First-principles data

formula & case & functional & remark & isotropic hf interaction constant a of ⁶⁹Ga [MHz] & anisotropic part (A∥ − a$_{iso}$)/2 of the ⁶⁹Ga hyperfine interaction [MHz] \\
\hline
hexagonal GaN & vacancy–vacancy defect pair (V$_\text{N}$–V$_\text{Ga}$), charge +3, spin 3/2, about Cs symmetry, nucleus: Ga with 4 N at 1.93 to 1.95 Å, 1.94 Å from the atom with the most spin, mean of 2 alike & DD-PBE0 on HSE06 geometries & a state with opposed spins is lower; the ground state is unsure; the isotropic part lacks core polarization & -32.2 & -0.40 \\